ZnTi3 (#194) by PET-OMat-S (machine-learned potential) -> lowest optical phonon at the zone centre (negative if imaginary) 130.5 cm⁻¹
PtSnSe4 (#10) by r²SCAN -> calculated band gap 0.00 eV
K2NiF4-type ZrBa2O4, shear strain of +6.75% between the [110] and [001] directions by GGA-PBEsol -> energy relative to the unstrained cell 10.62 meV/atom, shear stress 3.076 GPa
GaLiSSe (#24) by r²SCAN -> lowest optical phonon at the zone centre (negative if imaginary) 90.75 cm⁻¹
B2PAs (#122) by rev-vdW-DF2 -> calculated smallest direct gap 1.509 eV
Pt3Ni3Cr2 (#69) by HSE (remark: doubtful: the cell isn't fully relaxed) -> calculated band gap 0.00 eV
Ga2CuTi (#123) by GGA-PBEsol -> resistivity at 300 K 12.4 μΩ cm
ZnInAs2 (#10) by HSE03 -> calculated band gap 0.00 eV
Lu2RuP (Amm2) by BEEF-vdW -> energy of formation -0.88 eV per atom
V3Fe5 (R32) by r²SCAN (remark: doubtful) -> energy of formation -0.05 eV per atom
Ti3MoSi2 (Fmm2), +2% uniaxial strain along [010], other dimensions held by GGA-PBEsol -> density of states within about 0.2 eV of the Fermi level 0.792 states/eV per atom, energy relative to the unstrained cell 6.144 meV/atom, uniaxial stress, positive in tension 6.381 GPa
Co3Al2 (R-3m) by r²SCAN -> energy of formation -0.21 eV per atom
AlGa2As3 (#36) by GGA-PBEsol -> calculated band gap 0.83 eV
ZrCs2Cl6 (#164), [1-100] axis strained uniaxially by +1% by HSE -> lowest optical phonon at the zone centre (negative if imaginary) 34.77 cm⁻¹
anatase TiO2, [100] axis strained uniaxially by +1.5% by r²SCAN -> lowest optical phonon at the zone centre (negative if imaginary) 111.9 cm⁻¹, mean electronic relative permittivity 6.022, long-wavelength refractive index (mean over directions) 2.454 [measured: unstrained TiO2 (anatase, I41/amd): electronic permittivity 6.25 (single crystal, from square of refractive index), refractive index 2.534 (single crystal, at 589 nm, mean of principal indices)]
Ag2PbBr4 (C2/m) by GFN1-xTB (tight binding) (remark: doubtful: it relaxed to a cell whose proportions differ from the given one's by over 8%) -> bulk modulus 30 GPa
Ga4BAs5 (#82) by HISS -> calculated smallest direct gap 2.443 eV, hole mass (harmonic mean over directions) 0.181 m_e
La2C2N4IBr (#6) by LDA (remark: doubtful) -> mean electron mass 1.76 electron masses
Ba4Te3S (#221) by HSE12 -> volume 41.1 Å³ per atom
Ga3InPSb2As (#25), [001] axis strained uniaxially by -2% by M06-SX -> calculated band gap 0.63 eV
stannite SnZnAg2Te4 by GGA-PBEsol (remark: without LO-TO splitting) -> top optical phonon 186 cm⁻¹
CdMg4Te5 (#160) by r²SCAN -> energy of formation -0.96 eV per atom
Zn4BeS3Te2 (#160) by HLE17 -> hole mass (harmonic mean over directions) 0.395 m_e
Ag2PtF6 (R-3), +0.75% shear strain between [1-100] and [0001] by SG4 -> mean electronic relative permittivity 3.313, long-wavelength refractive index (mean over directions) 1.820
B7As2Sb5 (#160) by GGA-PBEsol -> calculated band gap 0.58 eV
Zn2MgGe3 (#65) by GGA-PBEsol -> density of states within about 0.2 eV of the Fermi level 0.367 states/eV per atom
RhW (#123) by r²SCAN -> energy of formation -0.15 eV per atom
Rb4ClBr3 (#221) by GGA-PBEsol -> energy of formation -1.89 eV per atom
AuSr2Ge (#38) by OFR2 -> density of states within about 0.2 eV of the Fermi level 0.636 states/eV per atom, mean Fermi velocity 3.303 10⁵ m/s
Pb2MgSSe2 (#156) by TASK -> mean electron mass 0.30 electron masses
Ba3STe2 (#164) by MGGAC -> calculated band gap 2.31 eV
BaSr2Tl3Sn3H3 (R3) by GGA-PBEsol -> shear modulus (Hill average) 23.22 GPa, Young's modulus (Hill average) 57.34 GPa, elastic constant C11 86.90 GPa, elastic constant C12 30.37 GPa, elastic constant C13 18.65 GPa, elastic constant C33 41.22 GPa